amorphous indium-gallium oxide (1:1 In:Ga), H atom (neighbours Ga at 1.74 Å (which has 3 O), Ga at 1.76 Å (3 O); nearest O at 2.65 and 2.70 Å) at an O vacancy holding one H (charge +1; as H on metal; the missing O was bonded to 1 In and 2 Ga; nearest metals Ga at 1.9 Å, Ga at 1.9 Å, In at 2.4 Å, In at 3.4 Å and Ga at 3.5 Å)
functional: r2SCAN
remark: such values missed their lab check, which had only other elements; a learned potential made the glass; the sign means little, as η is near 1
quadrupolar coupling C_Q(²H): 0.045 MHz
asymmetry parameter η of the electric field gradient tensor: 0.89

amorphous indium-zinc oxide (5:1 In:Zn), H atom (of a hydroxyl; nearest O at 0.973 and 2.26 Å; its O has Zn at 2.25 Å (which has 4 O), In at 2.25 Å (4 O), In at 2.40 Å (6 O)) at interstitial H (charge -1; as a hydroxyl; nearest metals Zn at 2.5 Å, Zn at 2.7 Å, In at 2.8 Å, In at 2.8 Å and In at 2.9 Å)
functional: LAK on r2SCAN geometries
remark: such values missed their lab check, which had only other elements; a learned potential made the glass; it may ionize in a larger cell; metals trap two of the electrons, and in HSE06 such forms are almost never as stable as charge +1
quadrupolar coupling C_Q(²H): 0.284 MHz
asymmetry parameter η of the electric field gradient tensor: 0.03